schreibersite (Fe2NiP): calculated and measured properties

Lattice constant c. Calculations give 4.369 Å with DFT-PBE and 4.403 Å with DFT-r2SCAN. In the lab it is 4.462 Å (rhabdite, Ni3P type, single crystal, natural meteorite crystal, X-ray diffraction).

Lattice constant a. Calculations give 8.989 Å with DFT-r2SCAN and 8.975 Å with DFT-PBE. In the lab it is 9.04 Å (rhabdite, Ni3P type, single crystal, natural meteorite crystal, X-ray diffraction).